{"formula": "AgCu4NiSn2", "sg": "Pm", "xc": "r²SCAN", "DOS within ~0.2 eV of EF [states/eV per atom]": 0.330}
{"formula": "CdSiN2", "sg": "P-6m2, No. 187", "case": "on the lattice of ZnSiN2", "xc": "r²SCAN", "DOS within ~0.2 eV of EF [states/eV per atom]": 0.328, "mean magnitude of the group velocity on the Fermi surface [10⁵ m/s]": 3.915}
{"formula": "PtNi3Si4", "sg": "R3, No. 146", "xc": "AM05", "DOS within ~0.2 eV of EF [states/eV per atom]": 0.385}
{"formula": "Si3GeSn2", "sg": "Imm2, No. 44", "xc": "WC", "DOS within ~0.2 eV of EF [states/eV per atom]": 0.082}
{"formula": "PdCu2In3", "sg": "R3m", "case": "at 4 GPa", "xc": "r²SCAN", "DOS within ~0.2 eV of EF [states/eV per atom]": 0.336}
{"formula": "CrN", "sg": "P63/mmc", "xc": "GGA-PBEsol", "DOS within ~0.2 eV of EF [states/eV per atom]": 0.711}
{"formula": "PbSnSbBi", "sg": "R3m, No. 160", "case": "on the lattice of PbSnAsBi", "xc": "GGA-PBE", "DOS within ~0.2 eV of EF [states/eV per atom]": 0.502, "mean magnitude of the group velocity on the Fermi surface [10⁵ m/s]": 6.031}
{"formula": "MnP-type nickel monosilicide", "case": "-2.4% biaxial strain in the (010) plane, other dimensions held", "xc": "LDA", "DOS within ~0.2 eV of EF [states/eV per atom]": 0.225, "average in-plane normal stress (+ tensile, − compressive) [GPa]": -11.00}
{"formula": "MgMn", "sg": "Pm-3m, No. 221", "xc": "GGA-PBEsol", "remark": "not the ground state", "DOS within ~0.2 eV of EF [states/eV per atom]": 0.809, "mean magnitude of the group velocity on the Fermi surface [10⁵ m/s]": 3.777, "spin polarization ratio near the Fermi energy [%]": -43.67, "largest on-site spin moment [Bohr magnetons]": 3.436}
{"formula": "Bi", "sg": "Im-3m", "xc": "MS2", "DOS within ~0.2 eV of EF [states/eV per atom]": 0.627, "mean magnitude of the group velocity on the Fermi surface [10⁵ m/s]": 14.17}
{"formula": "PdPt", "sg": "R-3m", "xc": "GGA-PBEsol", "DOS within ~0.2 eV of EF [states/eV per atom]": 1.761, "mean magnitude of the group velocity on the Fermi surface [10⁵ m/s]": 3.623}
{"formula": "CsCl-type YCu", "xc": "rSCAN", "DOS within ~0.2 eV of EF [states/eV per atom]": 0.556, "mean magnitude of the group velocity on the Fermi surface [10⁵ m/s]": 6.242}
{"formula": "MoCoNiSi6", "sg": "I4mm", "xc": "LDA", "DOS within ~0.2 eV of EF [states/eV per atom]": 0.347}
{"formula": "WCrCN", "sg": "I-4m2, No. 119", "xc": "LAK", "DOS within ~0.2 eV of EF [states/eV per atom]": 0.419, "spin polarization ratio near the Fermi energy [%]": 13.04, "largest on-site spin moment [Bohr magnetons]": 2.694}
{"formula": "ZrPtP2Cl2", "sg": "P2/m, No. 10", "xc": "GGA-PBE", "remark": "doubtful", "DOS within ~0.2 eV of EF [states/eV per atom]": 0.295}
{"formula": "Co6PtNi", "sg": "P-6m2, No. 187", "case": "+2% uniaxial strain along [11-20], other dimensions held", "xc": "WC", "DOS within ~0.2 eV of EF [states/eV per atom]": 0.694, "spin polarization ratio near the Fermi energy [%]": -49.89, "largest on-site spin moment [Bohr magnetons]": 1.753}